formula; symmetry; case; functional; result
tetragonal PtAu4; I4/m, tetragonal; (101)-oriented surface, film 10.3 angstroms in thickness; BEEF-vdW; theoretical VBM–CBM gap 0.00 eV
hexagonal ScInAl; P-6m2, hexagonal; (11-20)-oriented surface, film 11.6 angstroms in thickness; DFT-r2SCAN; E_surf 0.95 J m-2